First-principles data

crystal	symmetry	system	functional	remark	ΔE_f relative to substitutional O on the Si sublattice [eV]	formation energy relative to the most stable O site in the extreme Os-rich limit, where a native defect has zero formation energy [eV]	formation energy relative to the most stable O site in the extreme Si-rich limit, where a native defect has zero formation energy [eV]	E_f − E_f,min for O sites at mid-range chemical potentials [eV]
osmium monosilicide (OsSi)	Pm-3m	O_i–V_Si pair	r2SCAN meta-GGA	not checked against measurements	-0.32	0.29	3.48	1.89